First-principles data

- InAlSb2 (P-4m2), (100) surface, 6.7 Å film: DFT (r2SCAN) VBM depth below vacuum 4.89 eV